formula; space group; method; remark; formation energy [eV/atom]
La4Zn2Al; R-3m; r²SCAN+SOC; doubtful: it includes the strain energy of another functional's geometry; -0.2